According to r²SCAN, Mn$_{2}$P [P$\bar{6}$2m, hexagonal] has a DOS within ~0.2 eV of E$_{F}$ of 0.633 states/eV per atom, an electron spin polarization in an energy window around E$_{F}$ of -62.41 % and a maximum atom-resolved spin moment of 2.962 μ_B. Experiment gives it an ordered moment of 0.02 μB (hexagonal, for Mn, 4.2 K, Mn I site).
At the GGA-PBEsol level, fcc Ir (110) [Fm$\bar{3}$m, cubic] (16.3 Å film) shows a DOS within ~0.2 eV of E$_{F}$ of 1.140 states/eV per atom.